Calculated properties

Calculations on Au2Se in Pn-3m with DFT (PBEsol) yield a bulk modulus of 66 GPa. With DFT (PBEsol), we obtain for Hf3C2 in P-3m1 a bulk modulus of 169 GPa. With r2SCAN meta-GGA, we obtain for VSi in P213 a bulk modulus of 190 GPa. Calculations on CaMgOS in P63mc with MACE-MPA-0 (machine-learned potential) yield a bulk modulus of 65 GPa. With DFT-LDA, we obtain for LiAgPbN2 in P-4m2 a bulk modulus of 95 GPa. With DFT (PBEsol), we obtain for ScPd2 in Fd-3m a bulk modulus of 154 GPa. Calculations on Ti5CuNi2 in P42/mmc with EAM (force field) yield a bulk modulus of 115 GPa. Calculations on Zr6CuAuAl4 in I4/mmm with r2SCAN meta-GGA yield a bulk modulus of 115 GPa. Calculations on Rh2CoGe in I4/mmm with SevenNet-l3i5 (machine-learned potential) yield a bulk modulus of 220 GPa. Calculations on RuNi2Cu3 in Pm with MACE-MPA-0 (machine-learned potential) yield a bulk modulus of 176 GPa. With r2SCAN meta-GGA, we obtain for Mg5Cd in Amm2 (in the unit cell of Mg5In) a bulk modulus of 38 GPa. With PET-MAD-S 1.6 (machine-learned potential), we obtain for CaAgGa3 in I-4m2 a bulk modulus of 63 GPa.